DFT results

According to DFT-r2SCAN, an O atom (bonded to 2 In, 1 Ga and 1 Zn at 1.99 to 2.20 Å) in melt-quenched amorphous InGaZnO4 (quench rate 270 K/ps) (melt-quench model no. 8, without defects) (remark: such values missed their lab check; a learned potential made the glass) has a ¹⁷O quadrupolar coupling constant C_Q of -2.57 MHz and an asymmetry ηQ of the quadrupole coupling tensor of 0.35.
According to r²SCAN with semicore states, an O atom (bonded to 2 In and 1 Ga at 1.81 to 2.12 Å) in amorphous 1:2:1 indium-gallium-zinc oxide (melt-quench model no. 1, without defects) (remark: such values missed their lab check; a learned potential made the glass) has a ¹⁷O quadrupolar coupling constant C_Q of 4.25 MHz.
According to LAK on r²SCAN geometries, an O atom (bonded to 2 In and 1 Ga; 2.83 Å from the defect) at an O vacancy holding two H (charge 0; as two H on metals; the missing O was bonded to 3 In; nearest metals In at 2.0 Å, In at 2.2 Å, In at 2.3 Å, Ga at 3.0 Å and Zn at 3.1 Å) in amorphous 4:2:3 indium-gallium-zinc oxide (remark: such values missed their lab check; a learned potential made the glass) has a ¹⁷O quadrupolar coupling constant C_Q of 5.47 MHz.
At the HSE06 on r²SCAN geometries level, an O atom (bonded to 1 In, 1 Ga and 1 Zn; 3.53 Å from the defect) at an O vacancy holding one H (charge -1; as H on metal; the missing O was bonded to 1 In, 1 Ga and 1 Zn; nearest metals In at 2.2 Å, In at 2.6 Å, Ga at 3.3 Å, Zn at 3.6 Å and Ga at 3.8 Å) in amorphous 2:1:1 indium-gallium-zinc oxide (remark: such values missed their lab check; a learned potential made the glass; it may ionize in a larger cell; metals trap two of the electrons, and in HSE06 such forms are almost never as stable as charge +1; includes a lasting rearrangement of the glass) shows a ¹⁷O quadrupolar coupling constant C_Q of 4.51 MHz.
According to LAK on r²SCAN geometries, an O atom (bonded to 2 In and 2 Zn at 1.94 to 2.15 Å) in amorphous 2:2:1 indium-gallium-zinc oxide (melt-quench model no. 8, without defects) (remark: such values missed their lab check; a learned potential made the glass) has a ¹⁷O quadrupolar coupling constant C_Q of -2.58 MHz.
At the DFT-r2SCAN level, an O atom (bonded to 2 In and 1 Zn; 3.02 Å from the defect) at an O vacancy (charge 0; the missing O was bonded to 2 In, 1 Ga and 1 Zn; nearest metals Zn at 1.8 Å, In at 1.8 Å, Ga at 2.3 Å, In at 2.6 Å and Zn at 3.3 Å) in amorphous 1:3:6 indium-gallium-zinc oxide (remark: such values missed their lab check; a learned potential made the glass; it may ionize in a larger cell) shows a ¹⁷O quadrupolar coupling constant C_Q of 3.12 MHz and an asymmetry ηQ of the quadrupole coupling tensor of 0.82.
At the HSE06 on r²SCAN geometries level, an O atom (bonded to 1 Ga and 2 Zn; 2.52 Å from the defect) at interstitial H (charge -1; as H on metal; nearest metals Zn at 1.7 Å, Ga at 1.7 Å, Zn at 2.9 Å, Zn at 3.0 Å and In at 3.3 Å) in amorphous 1:1:2 indium-gallium-zinc oxide (remark: such values missed their lab check; a learned potential made the glass; usually not the lowest form at this charge; includes a lasting rearrangement of the glass) shows a ¹⁷O quadrupolar coupling constant C_Q of -2.45 MHz.
According to LAK on r²SCAN geometries, an O atom (bonded to 2 In, 1 Ga and 1 Zn; 3.08 Å from the defect) at interstitial H (charge +1; as a hydroxyl; nearest metals Ga at 2.4 Å, Ga at 2.7 Å, In at 2.7 Å, Zn at 2.8 Å and Ga at 2.9 Å) in amorphous 2:3:1 indium-gallium-zinc oxide (remark: such values missed their lab check; a learned potential made the glass) has a ¹⁷O quadrupolar coupling constant C_Q of -3.20 MHz.
At the HSE06 on r²SCAN geometries level, an O atom (bonded to 2 In and 2 Ga at 1.88 to 2.56 Å) in amorphous 2:1:2 indium-gallium-zinc oxide (melt-quench model no. 1, without defects) (remark: such values missed their lab check; a learned potential made the glass) shows a ¹⁷O quadrupolar coupling constant C_Q of 4.38 MHz.
According to HSE06 on r²SCAN geometries, an O atom (bonded to 2 In, 1 Ga and 1 Zn; 3.67 Å from the defect) at interstitial H (charge -1; as a hydroxyl; nearest metals In at 2.5 Å, Zn at 2.7 Å, In at 2.7 Å, In at 2.8 Å and Zn at 3.1 Å) in amorphous 3:1:1 indium-gallium-zinc oxide (remark: such values missed their lab check; a learned potential made the glass; it may ionize in a larger cell; metals trap two of the electrons, and in HSE06 such forms are almost never as stable as charge +1) has a ¹⁷O quadrupolar coupling constant C_Q of 2.07 MHz.
At the DFT-r2SCAN level, an O atom (bonded to 2 Ga and 1 Zn; to 2 Ga and 2 Zn without the defect; 3.34 Å from the defect) at an O vacancy holding one H (charge -1; as H on metal; the missing O was bonded to 1 In and 2 Zn; nearest metals Zn at 1.9 Å, Zn at 1.9 Å, In at 2.5 Å, Zn at 3.0 Å and Ga at 3.1 Å) in amorphous 1:1:4 indium-gallium-zinc oxide (remark: such values missed their lab check; a learned potential made the glass; metals trap two of the electrons, and in HSE06 such forms are almost never as stable as charge +1; includes a lasting rearrangement of the glass) shows a ¹⁷O quadrupolar coupling constant C_Q of 5.30 MHz and an asymmetry ηQ of the quadrupole coupling tensor of 0.76.
According to r²SCAN with semicore states, an O atom (bonded to 3 Ga at 1.83 to 1.95 Å) in amorphous InGaO_x (In/Ga = 1/2) (melt-quench model no. 1, without defects) (remark: such values missed their lab check; a learned potential made the glass) has a ¹⁷O quadrupolar coupling constant C_Q of 4.35 MHz.
According to DFT-r2SCAN, an O atom (neighbours Ga at 1.87 Å (which has 5 O), Ga at 1.89 Å (5 O), In at 2.07 Å (5 O); 3.64 Å from the defect) at an O vacancy (charge +2; the missing O was bonded to 3 In; nearest metals In at 1.9 Å, In at 2.3 Å, In at 2.4 Å, In at 3.1 Å and Ga at 3.2 Å) in amorphous In-Ga oxide (In:Ga = 1:1) (remark: such values missed their lab check; a learned potential made the glass) has a ¹⁷O quadrupolar coupling constant C_Q of 4.20 MHz and an asymmetry ηQ of the quadrupole coupling tensor of 0.34.
According to DFT-r2SCAN, an O atom (bonded to 2 In and 1 Zn at 1.86 to 2.12 Å) in amorphous 3:1:2 indium-gallium-zinc oxide (melt-quench model no. 3, without defects) (remark: such values missed their lab check; a learned potential made the glass) has a ¹⁷O quadrupolar coupling constant C_Q of 4.04 MHz and an asymmetry ηQ of the quadrupole coupling tensor of 0.47.
According to LAK on r²SCAN geometries, an O atom (bonded to 3 In and 1 Zn; 2.96 Å from the defect) at an O vacancy (charge 0; the missing O was bonded to 3 In; nearest metals In at 1.9 Å, In at 2.5 Å, In at 2.5 Å, In at 3.1 Å and In at 3.3 Å) in amorphous InZnO_x (In/Zn = 5/1) (remark: such values missed their lab check; a learned potential made the glass; it may ionize in a larger cell; the sign means little, as η is near 1) has a ¹⁷O quadrupolar coupling constant C_Q of 3.34 MHz.
According to LAK on r²SCAN geometries, an O atom (bonded to 4 In; 2.66 Å from the defect) at an O vacancy (charge +2; the missing O was bonded to 4 In; nearest metals In at 2.3 Å, In at 2.5 Å, In at 2.5 Å, In at 2.6 Å and In at 3.1 Å) in a-In2O3 (remark: such values missed their lab check; a learned potential made the glass) has a ¹⁷O quadrupolar coupling constant C_Q of -3.12 MHz.